{"compound": "SnSi₅C₆", "space_group": "P3m1", "method": "SCAN", "hole mass (harmonic mean over directions) [m_e]": 0.596}
{"compound": "CdZn₅S₆", "space_group": "P3m1", "system": "0.5 GPa", "method": "PBE+D3(BJ)", "hole mass (harmonic mean over directions) [m_e]": 0.602}
{"compound": "GaAl₇N₈", "space_group": "P3m1", "system": "3 GPa", "method": "PBE", "hole mass (harmonic mean over directions) [m_e]": 0.801}
{"compound": "B₄N₃P", "space_group": "R3̄m", "system": "under +1.5% shear between [11̄00] and [112̄0]", "method": "r²SCAN+D3(BJ)", "remark": "doubtful", "hole mass (harmonic mean over directions) [m_e]": 1.026}
{"compound": "Rb₂AgInF₆", "space_group": "Fm3̄m", "method": "PBEsol", "remark": "doubtful", "hole mass (harmonic mean over directions) [m_e]": 1.876}
{"compound": "SnGe₃Se₄", "space_group": "Pm", "method": "PBE", "hole mass (harmonic mean over directions) [m_e]": 0.357}
{"compound": "RbBSe₃", "space_group": "P2₁/c", "system": "(100) plane strained biaxially by +1.6%, remaining dimensions unchanged", "method": "r²SCAN", "hole mass (harmonic mean over directions) [m_e]": 1.354, "energy relative to the unstrained cell [meV/atom]": 2.035, "mean in-plane stress, positive in tension [GPa]": 0.746}
{"compound": "Ge₃Si₃N₈", "space_group": "Pm", "method": "PBE", "hole mass (harmonic mean over directions) [m_e]": 1.205}
{"compound": "ZrTiN2Br2", "space_group": "Pmm2", "method": "PBE+D3(BJ)", "remark": "doubtful", "hole mass (harmonic mean over directions) [m_e]": 0.506}
{"compound": "InGa₃Al₂N₆", "space_group": "Cm", "system": "(001) in-plane biaxial strain of +0.5%", "method": "PBE", "hole mass (harmonic mean over directions) [m_e]": 0.590, "energy relative to the unstrained cell [meV/atom]": 0.544, "mean in-plane stress, positive in tension [GPa]": 1.548}
{"compound": "θ-aluminum(III) oxide", "space_group": "C2/m", "system": "-1% [001] uniaxial strain", "method": "PBEsol", "hole mass (harmonic mean over directions) [m_e]": 4.181, "energy relative to the unstrained cell [meV/atom]": 0.909, "uniaxial stress, positive in tension [GPa]": -2.890}
{"compound": "Sc₃AlB₂N₆", "space_group": "Cm", "method": "r²SCAN", "remark": "doubtful", "hole mass (harmonic mean over directions) [m_e]": 1.721}
{"compound": "rhombohedral ScCuO₂", "system": "3 GPa", "method": "PBEsol", "remark": "doubtful", "hole mass (harmonic mean over directions) [m_e]": 0.869}
{"compound": "InAlB₂N₄", "space_group": "P3m1", "method": "PBEsol", "remark": "doubtful", "hole mass (harmonic mean over directions) [m_e]": 0.850}
{"compound": "Mo₂Se₃Te", "space_group": "P3m1", "method": "PBE+D3(BJ)", "hole mass (harmonic mean over directions) [m_e]": 1.153}
{"compound": "ScHf₂TaO₈", "space_group": "I4̄", "system": "(001) in-plane biaxial strain of +2%", "method": "PBEsol", "remark": "doubtful", "hole mass (harmonic mean over directions) [m_e]": 1.620}